DFT results

At the r2SCAN+rVV10 level, Al₂CaGe₂As₂ (R3̄m) shows a formation energy of -0.6 eV/atom.